Computed values

crystal & symmetry & case & method & remark & result & expt. \\
\hline
tetragonal Ca₂TiRuO₆ & P4/mmm, No. 123 & - & rVV10 & - & net moment 0.07 μB per atom & - \\
Ru6Ir & P-3m1 & at 1.5 GPa & GFN1-xTB (tight binding) & - & volume 14.1 Å³ per atom & - \\
LaIrP & I41md & -2.25% biaxial strain in the (110) plane, other dimensions held & DFT (PBEsol) & - & lowest optical phonon at the zone centre (negative if imaginary) 85.36 cm⁻¹ & - \\
cubic BaTiO3 & Pm-3m & - & hybrid DFT (HSE06) & - & calculated band gap 3.13 eV & band gap = 3.41 eV (thermal gap from high-temperature equilibrium conductivity (above 600 C), conductivity minimum vs PO2) \\
trigonal Ba₂TiVS₆ & P-3m1, No. 164 & -0.75% uniaxial strain along [11-20] & DFT (PBEsol) & - & mean transverse strain 0.184 % & - \\
FeCoPt & C2/m & - & rSCAN & - & density of states within about 0.2 eV of the Fermi level 0.771 states/eV per atom; spin polarisation near the Fermi level -65.26 %; largest spin moment on one atom 3.028 μB & - \\
hexagonal HfN & P6₃/mmc, No. 194 & at 5 GPa, started as NiAs type & DFT (r2SCAN) & doubtful: it includes the strain energy of another functional's geometry & enthalpy relative to the P63/mmc structure 354.2 meV/atom & - \\
monoclinic HfTaC₂ & P2/m, No. 10 & P4/mmm order & DFT (PBE) & - & volume 11.8 Å³ per atom & - \\